- scheelite-type NaIO4 (#88): r2SCAN+rVV10 enthalpy of formation -0.75 eV atom⁻¹; vs expt.: formation enthalpy -429.3 kJ/mol, or -0.7416 eV/atom (298.15 K)
- EuZnAsF (P4/nmm): r²SCAN total magnetic moment per atom 0.00 Bohr magnetons per atom
- UO3 (Pnma): r²SCAN shear modulus 39 GPa, elastic modulus 99 GPa
- Li5Nb3O6F2 (#8), ISPIN = 1: r²SCAN enthalpy of formation -2.67 eV atom⁻¹
- Sc2Hf5O13 (#1), gap: HSE06: the Bethe-Salpeter equation (on r2SCAN's bands, from HSE06's gap) first optically allowed excitonic transition energy (using the HSE06 bandgap) 5.52 eV
- Li2Mg(CO3)2 (#12): r²SCAN crystal density 2.47 g/cc, E_compound − E_competing phases 33 meV atom⁻¹, cohesive energy 5.45 eV atom⁻¹
- Mn3Ir4 (#139): r²SCAN maximum magnetic moment on an individual atom 3.44 Bohr magnetons, magnetization 0.00 T, absolute spin polarisation at the Fermi level 0.0 %, lowest energy among non-FM spin configurations, referenced to FM -335 meV per magnetic atom
- Li4Ga2GeAs2 (#119): HSE calculated electronic band gap 0.65 eV
- Ag5Fe3Ga2S10 (#6): r²SCAN volume per atom 21.1 Å^3/atom
- MnSbO4 (I41md): r2SCAN+rVV10 enthalpy of formation -1.85 eV atom⁻¹
- NiFeF6 (#148): r²SCAN maximum magnetic moment on an individual atom 3.82 Bohr magnetons, magnetization 0.00 T, lowest energy among non-FM spin configurations, referenced to FM -15 meV per magnetic atom
- BaMnSnP2 (Cmcm): r²SCAN volume per atom 25.4 Å^3/atom